Computed values

compound	system	method	remark	result
B_Si–H complex near the Si(001)/SiO2 interface	0.6 Å on the silicon side of interface no. 1	TASK	one site in one model; a metastable level in HSE06; the same calculation in HSE06 missed its lab check	defect level (-1/-2) above EV of silicon 0.89 eV
vacant Si site near the boundary between Si3N4 and a Si(001) substrate	5.4 Å into the Si from interface 1, at a site bonded to 4 Si	r2SCAN	one site in one model; the same calculation in HSE06 missed its lab check	defect level (0/-1) above EV of silicon 0.69 eV
B_Si–H complex near the Si(001)/HfO2 interface	d = 0.0 Å from interface 1 (upper Si(001)/a-HfO2 interface) into amorphous HfO2	HISS	one site in one model; the passivant doesn't stay bonded at the defect; includes a wider rearrangement of the stack; the same calculation in HSE06 missed its lab check	defect level (+2/0) above EV of silicon 0.82 eV
interstitial Si near the interface of HfO2/SiO2 on Si(001)	2.6 Å into the amorphous SiO2 from interface 1, the upper (001) face of Si against SiO2, bonded to 2 O at charge +2, bonded to 1 O + 2 Si at charge -2	HSE06	one site in one model; one charge is only metastable; its depth differs with its charge; this method missed its lab check	defect level (+2/+1) above EV of silicon -0.47 eV; CTL (+2/+1) depth below the Si CBM 1.59 eV; (+2/+1) charge transition level above the a-SiO2 VBM 3.30 eV; energy from the +2/+1 transition level up to the amorphous SiO2 CBM 4.17 eV; (+2/+1) charge transition level above the a-HfO2 VBM 2.73 eV; energy from the +2/+1 transition level up to the amorphous HfO2 CBM 2.82 eV
vacant Si site near the boundary between Si4O5N2 and a Si(001) substrate	3.3 Å into the Si from interface 2, at a site bonded to 4 Si	TASK	one site in one model; includes a wider rearrangement of the stack; the carrier is trapped on other atoms nearby; its rebonding leaves an atom further out short of a bond; not converged with the cell's size; a broken-symmetry spin state; the same calculation in HSE06 missed its lab check	defect level (+1/0) above EV of silicon 0.08 eV; defect level (0/-2) above EV of silicon 0.95 eV